Q: What does r2SCAN give for an O atom (bonded to 3 In and 1 Zn; 2.97 Å from the defect) at an O vacancy holding one H (charge -1; as H on metal; the missing O was bonded to 1 In, 1 Ga and 1 Zn; nearest metals In at 1.5 Å, Ga at 1.7 Å, Zn at 1.9 Å, Zn at 3.4 Å and Zn at 3.4 Å) in reduced-density amorphous InGaZnO₄ (ρ = 5.24 g cm⁻³) (remark: not checked against measurements; a learned potential made the glass; metals trap two of the electrons, and in HSE06 such forms are almost never as stable as charge +1; without the cell's charged background, about 0.2 eV higher per unit of positive charge; with the core hole its sign may differ)?
A: The initial-state O 1s binding energy relative to the average for oxygen in the defect-free film is 0.14 eV and the O 1s binding energy shift without final-state effects, relative to the same atom in the absence of the defect is -0.10 eV.

Task: estimate the PBEsol on HSE06 geometries result for the model's only O atom bonded to three Hf and one Ga in the amorphous HfO2 in a stack of HfO2 on Ga-terminated GaAs(001) (remark: atoms' shifts narrowly missed their lab check; one small model of the interface).
Answer: initial-state O 1s binding energy minus the mean value inside amorphous HfO₂ 0.33 eV

Task: estimate the r2SCAN result for an O atom (bonded to 2 Ga and 1 Zn; 2.97 Å from the defect) at an O vacancy holding one H (charge +1; as H on metal; the missing O was bonded to 1 In, 1 Ga and 1 Zn; nearest metals Ga at 1.6 Å, In at 2.1 Å, Zn at 2.4 Å, Zn at 3.2 Å and Zn at 3.3 Å) in amorphous mixed oxide of indium, gallium and zinc in the atomic proportions 1:1:2 (remark: not checked against measurements; a learned potential made the glass; without the cell's charged background, about 0.2 eV higher per unit of positive charge; with the core hole its sign may differ).
Answer: initial-state O 1s binding energy relative to the average for oxygen in the defect-free film 0.19 eV and O 1s binding energy shift without final-state effects, relative to the same atom in the absence of the defect 0.02 eV

Q: What does r2SCAN give for an O atom (bonded to 1 In, 1 Ga and 1 Zn; 3.07 Å from the defect) at an O vacancy (charge +2; the missing O was bonded to 2 In, 1 Ga and 1 Zn; nearest metals In at 2.1 Å, Zn at 2.4 Å, Ga at 2.4 Å, In at 2.7 Å and In at 3.5 Å) in amorphous mixed oxide of indium, gallium and zinc in the atomic proportions 2:1:1 (remark: not checked against measurements; a learned potential made the glass; the structure isn't a minimum in HSE06; without the cell's charged background, about 0.2 eV higher per unit of positive charge; with the core hole its sign may differ)?
A: The initial-state O 1s binding energy relative to the average for oxygen in the defect-free film is -0.23 eV and the O 1s binding energy shift without final-state effects, relative to the same atom in the absence of the defect is 0.30 eV.

Q: What does r2SCAN give for an O atom (neighbours Zn at 1.95 Å (which has 5 O), Zn at 1.98 Å (4 O), Zn at 2.07 Å (5 O), In at 2.24 Å (6 O)) in non-crystalline In-Zn oxide of metal composition In:Zn = 1:1 (no defects, quench #2) (remark: not checked against measurements; a learned potential made the glass)?
A: The initial-state O 1s binding energy relative to the average for oxygen in the defect-free film is -0.42 eV.

Task: estimate the r2SCAN result for an O atom (bonded to 2 In and 1 Ga; 2.47 Å from the defect) at an O vacancy holding one H (charge +1; as H on metal; the missing O was bonded to 3 In and 1 Ga; nearest metals In at 2.2 Å, In at 2.2 Å, In at 2.3 Å, Ga at 2.4 Å and In at 3.1 Å) in amorphous mixed oxide of indium, gallium and zinc in the atomic proportions 4:1:1 (remark: not checked against measurements; a learned potential made the glass; without the cell's charged background, about 0.2 eV higher per unit of positive charge; with the core hole its sign may differ).
Answer: initial-state O 1s binding energy relative to the average for oxygen in the defect-free film 0.03 eV and O 1s binding energy shift without final-state effects, relative to the same atom in the absence of the defect 0.27 eV

Task: estimate the r2SCAN result for an O atom (bonded to 2 In, 1 Ga and 1 Zn; 2.66 Å from the defect) at interstitial H (charge -1; as H on metal; nearest metals Ga at 1.7 Å, Ga at 1.8 Å, In at 2.7 Å, Zn at 3.0 Å and Ga at 3.3 Å) in amorphous mixed oxide of indium, gallium and zinc in the atomic proportions 2:1:2 (remark: not checked against measurements; a learned potential made the glass; usually not the lowest form at this charge; without the cell's charged background, about 0.2 eV higher per unit of positive charge; with the core hole its sign may differ).
Answer: initial-state O 1s binding energy relative to the average for oxygen in the defect-free film -0.19 eV and O 1s binding energy shift without final-state effects, relative to the same atom in the absence of the defect -0.03 eV

Task: estimate the r2SCAN result for an O atom (bonded to 1 In and 3 Ga; to 3 Ga without the defect; 3.36 Å from the defect) at an O vacancy (charge 0; the missing O was bonded to 1 In and 3 Ga; nearest metals In at 1.8 Å, Ga at 1.9 Å, Ga at 2.3 Å, Ga at 2.3 Å and Ga at 3.2 Å) in non-crystalline In-Ga oxide of metal composition In:Ga = 1:2 (remark: not checked against measurements; a learned potential made the glass; with the core hole its sign may differ).
Answer: initial-state O 1s binding energy relative to the average for oxygen in the defect-free film 0.95 eV and O 1s binding energy shift without final-state effects, relative to the same atom in the absence of the defect 0.34 eV

Q: What does r2SCAN give for an O atom (bonded to 1 In and 2 Ga; 3.11 Å from the defect) at an O vacancy (charge 0; the missing O was bonded to 1 In and 2 Ga; nearest metals Ga at 1.3 Å, Ga at 1.7 Å, In at 2.5 Å, Ga at 3.1 Å and Ga at 3.4 Å) in amorphous In-Ga-Zn oxide (In:Ga:Zn = 1:4:1) (remark: not checked against measurements; a learned potential made the glass; with the core hole its sign may differ)?
A: The initial-state O 1s binding energy relative to the average for oxygen in the defect-free film is -0.34 eV and the O 1s binding energy shift without final-state effects, relative to the same atom in the absence of the defect is -0.06 eV.

Task: estimate the r2SCAN result for an O atom (bonded to 4 In; 3.69 Å from the defect) at an O vacancy (charge +2; the missing O was bonded to 3 In; nearest metals In at 1.7 Å, In at 2.3 Å, In at 2.4 Å, In at 3.1 Å and In at 3.3 Å) in amorphous mixed oxide of indium, gallium and zinc in the atomic proportions 10:1:1 (remark: not checked against measurements; a learned potential made the glass; includes a lasting rearrangement of the glass; without the cell's charged background, about 0.2 eV higher per unit of positive charge; with the core hole its sign may differ).
Answer: initial-state O 1s binding energy relative to the average for oxygen in the defect-free film 0.37 eV and O 1s binding energy shift without final-state effects, relative to the same atom in the absence of the defect -0.05 eV

Q: What does r2SCAN give for an O atom (bonded to 4 In and 1 Ga; to 3 In and 1 Ga without the defect; 3.42 Å from the defect) at interstitial H (charge -1; as H on metal; nearest metals Zn at 1.6 Å, Zn at 1.7 Å, In at 2.6 Å, In at 2.7 Å and In at 3.5 Å) in amorphous mixed oxide of indium, gallium and zinc in the atomic proportions 3:1:1 (remark: not checked against measurements; a learned potential made the glass; usually not the lowest form at this charge; includes a lasting rearrangement of the glass; without the cell's charged background, about 0.2 eV higher per unit of positive charge; with the core hole its sign may differ)?
A: The initial-state O 1s binding energy relative to the average for oxygen in the defect-free film is -0.23 eV and the O 1s binding energy shift without final-state effects, relative to the same atom in the absence of the defect is -0.09 eV.

Q: What does r2SCAN give for an O atom (bonded to 1 In and 3 Zn; 3.00 Å from the defect) at an O vacancy holding two H (charge +2; as one H on metal and a hydroxyl; the missing O was bonded to 1 In, 1 Ga and 2 Zn; nearest metals Ga at 1.8 Å, Zn at 2.1 Å, In at 2.5 Å, Zn at 2.9 Å and Zn at 3.5 Å) in amorphous In-Ga-Zn oxide (In:Ga:Zn = 4:2:3) (remark: not checked against measurements; a learned potential made the glass; without the cell's charged background, about 0.2 eV higher per unit of positive charge; with the core hole its sign may differ)?
A: The initial-state O 1s binding energy relative to the average for oxygen in the defect-free film is -0.08 eV and the O 1s binding energy shift without final-state effects, relative to the same atom in the absence of the defect is 0.33 eV.